First-principles data

- Ca₄La₄IrRu [No. 139], biaxially strained by +1% in the (001) plane: HSE06 lowest Γ-point phonon frequency excluding acoustic modes (imaginary reported as negative) -48.87 cm-1
- In3Ga2P4As [Imm2], -1.5% biaxial strain in the (001) plane, other dimensions held: r2SCAN lowest Γ-point phonon frequency excluding acoustic modes (imaginary reported as negative) 50.92 cm-1
- Be₂CuInS₄ [No. 121]: PBEsol lowest Γ-point phonon frequency excluding acoustic modes (imaginary reported as negative) 109.0 cm-1, average ε_∞ 6.977, orientationally averaged refractive index in the long-wavelength limit 2.641, birefringence n_∥ − n_⊥ relative to the optic axis 0.054
- WMoNiAl [F-43m], on the lattice of TaMoNiAl: r2SCAN lowest Γ-point phonon frequency excluding acoustic modes (imaginary reported as negative) 160.1 cm-1
- Zn₂STe [No. 156], biaxially strained by -1.2% in the (11-20) plane: PBEsol lowest Γ-point phonon frequency excluding acoustic modes (imaginary reported as negative) 27.76 cm-1
- Au₃Ag₂ [No. 12], +2.4% equibiaxial strain in (001), other strain components zero: EAM (force field) lowest Γ-point phonon frequency excluding acoustic modes (imaginary reported as negative) 55.01 cm-1
- indium oxide [No. 194], at 6 GPa: HSE06 lowest Γ-point phonon frequency excluding acoustic modes (imaginary reported as negative) 70.17 cm-1
- C49 hafnium disilicide [No. 63], at 4 GPa: r2SCAN lowest Γ-point phonon frequency excluding acoustic modes (imaginary reported as negative) 120.2 cm-1
- cobalt monoboride [No. 62], +1.6% equibiaxial strain in (001), other strain components zero: r2SCAN lowest Γ-point phonon frequency excluding acoustic modes (imaginary reported as negative) 182.2 cm-1
- Pd2AuZn3 [P4/mmm], at 2.5 GPa: PBEsol lowest Γ-point phonon frequency excluding acoustic modes (imaginary reported as negative) 65.12 cm-1
- Ba₂LaRuO₆ [No. 2], +1% equibiaxial strain in (100), other strain components zero: PBEsol (remark: not the ground state) lowest Γ-point phonon frequency excluding acoustic modes (imaginary reported as negative) 55.48 cm-1
- CaNiC [P42/mmc]: PBEsol lowest Γ-point phonon frequency excluding acoustic modes (imaginary reported as negative) 101.3 cm-1